{"formula": "gaseous CuMe", "xc": "PBE0-D3(BJ)", "Cu-C internuclear separation (center-ligand) [Å]": 1.876, "intrinsic atomic orbital (IAO) charge of the central Cu atom [e]": 0.33, "net Bader charge on the Cu center [e]": 0.24}
{"formula": "gas-phase ligand exchange Cu(P(CH3)3)Cp + AlH3 → CuH(P(CH3)3) + AlH2Cp", "xc": "ωB97X-D3(BJ)", "Cu–C interatomic distance for the bond that reacts in the first reactant [Å]": 2.22, "Cu-C Mayer BO (reacting bond, reactant 1)": 1.34, "Hirshfeld charge of Cu in the first reactant [e]": 0.28, "second reactant's reacting Al–H bond length [Å]": 1.59, "MBO(Al–H) for the reacting bond in the second reactant": 0.95, "net atomic charge of Al in the second reactant from Hirshfeld analysis [e]": 0.49}
{"formula": "gaseous Cu(CO)⁺", "case": "singlet, cation of: carbonylcopper", "xc": "ωB97X-D3(BJ)", "r(Cu-C) [Å]": 1.926}
{"formula": "gaseous CuCp(NCMe)", "case": "name: (acetonitrile)(cyclopentadienyl)copper", "xc": "ωB97X-D3(BJ)", "Cu–C distance (center to ligand) [Å]": 2.226, "r(Cu-N) [Å]": 1.863, "Cp–Cu–N bond angle [deg]": 180}
{"formula": "gaseous CuCp", "case": "name: (cyclopentadienyl)copper", "xc": "ωB97X-D3(BJ)", "Cu–C distance (center to ligand) [Å]": 2.192}
{"formula": "gas-phase ligand exchange Cu(Me-amd) + Al(CH3)3 → Cu(CH3) + Al(Me-amd)(CH3)2", "case": "Me-amd: N,N'-dimethylacetamidinate", "xc": "ωB97X-D3(BJ)", "new Cu–C bond length in the first product [Å]": 1.91, "MBO of the newly formed Cu–C bond in product 1": 1.11, "net atomic charge of Cu in the first product by Hirshfeld partitioning [e]": 0.27, "new Al–N bond length in the second product [Å]": 1.94, "second-product Mayer bond order for the newly created Al–N bond": 1.28, "Hirshfeld charge on Al in the second product [e]": 0.49}